Calculations on the (1 3 1) ZrIr2Si surface in Cmcm, no. 63 with r2SCAN meta-GGA yield a work function of 4.36 eV.
With r2SCAN meta-GGA, we obtain for the (0 0 1) RhCa3C4 surface in C2/m, no. 12 a work function of 2.41 eV.
With r2SCAN meta-GGA, we obtain for the (1 0 1) GaPtSm surface in Pnma, no. 62 a work function of 3.06 eV.
Calculations on the (1 0 1) Sn2NiY3 surface in Pnma, no. 62 with r²SCAN+rVV10 yield a work function of 3.19 eV.
Calculations on the (11-1) surface of Ca5Cu2 in C2/c with r2SCAN meta-GGA yield a work function of 2.82 eV.
Calculations on the (0 1 0) Al4ZnBa3 surface in Pmmn, no. 59 with r2SCAN meta-GGA yield a work function of 1.63 eV.
Calculations on the (100) surface of HfNi2ZnAl4 in I4/mmm (no spin) with r2SCAN meta-GGA yield a work function of 4.42 eV.
With r2SCAN meta-GGA, we obtain for the (10-10) In2Hf6N surface in P-3m1, no. 164 a work function of 4.11 eV.
With r2SCAN meta-GGA, we obtain for the (0 0 1) Ni3Fe2 surface in I4/mmm, no. 139 a work function of 4.42 eV.
With r2SCAN meta-GGA, we obtain for the (1 1 2) CuHfGeAs surface in P4/nmm, no. 129 a work function of 4.43 eV.
With r²SCAN+rVV10, we obtain for the (10-11) In2S surface in R-3m, no. 166 a work function of 3.81 eV.
With r2SCAN meta-GGA, we obtain for the (1 3 0) Tl4Pt2Er5 surface in Pbam, no. 55 a work function of 3.90 eV.
With r2SCAN meta-GGA, we obtain for the (1 0 1) Ga8CoZr2 surface in P4/mmm, no. 123 (without spin polarization) a work function of 4.15 eV.
Calculations on the (1 1 0) Ir3Os surface in Pm-3m, no. 221 with r2SCAN meta-GGA yield a work function of 5.00 eV.
With r2SCAN meta-GGA, we obtain for the (331) surface of D03 Ta3W in Fm-3m a work function of 4.32 eV.
Calculations on the (11-20) surface of FeCo5 in P-3m1 with r2SCAN meta-GGA yield a work function of 4.84 eV.
With r2SCAN meta-GGA, we obtain for the (0 1 0) CrB-type GaLa surface a work function of 2.50 eV.
Calculations on the (110) surface of ZrCu4Ag in F-43m with DFT (PBEsol) yield a work function of 4.55 eV.
Calculations on the (1 1 0) Bi4Ti4Hf surface in I4/m, no. 87 with DFT (PBEsol) yield a work function of 4.13 eV.
With r2SCAN meta-GGA, we obtain for the (10-10) surface of Ti3Nb3Sn2 in R32 a work function of 3.88 eV.
Calculations on the (201) surface of CaMg4Au2 in P42/mnm with r2SCAN meta-GGA yield a work function of 3.55 eV.
With r2SCAN meta-GGA, we obtain for the (0 1 0) Ag5Mg surface in Cmmm, no. 65 a work function of 4.13 eV.
With r2SCAN meta-GGA, we obtain for the (0 0 1) NiCoScSi3 surface in I4/mmm, no. 139 (without spin polarization) a work function of 5.21 eV.
Calculations on the (01-15) surface of Hf2ZrCo9 in R-3m with r2SCAN meta-GGA yield a work function of 4.03 eV.
Calculations on the (112) surface of SrAu2Ga2 in P4/nmm with r2SCAN meta-GGA yield a work function of 3.60 eV.
Calculations on the (0 0 1) Ir3WTi4 surface in I4/mmm, no. 139 with r2SCAN meta-GGA yield a work function of 4.16 eV.
With r2SCAN meta-GGA, we obtain for the (0 0 1) Sc3Se2S2 surface in C2/m, no. 12 a work function of 4.28 eV.
Calculations on the (100) surface of Y5Ir4Ge10 in P4/mbm with r2SCAN meta-GGA yield a work function of 4.12 eV.
With r2SCAN meta-GGA, we obtain for the (301) surface of Nb4Ni4Si7 in I4/mmm (no spin) a work function of 4.65 eV.
Calculations on the (10-13) TiHf2N surface in P6_3/mmc, no. 194 with r2SCAN meta-GGA yield a work function of 4.06 eV.
Calculations on the (0 0 1) Zn10LaCa surface in Pmmm, no. 47 with r2SCAN meta-GGA yield a work function of 3.17 eV.
Calculations on the (1 0 3) GaY3S2 surface in Immm, no. 71 with r2SCAN meta-GGA yield a work function of 3.22 eV.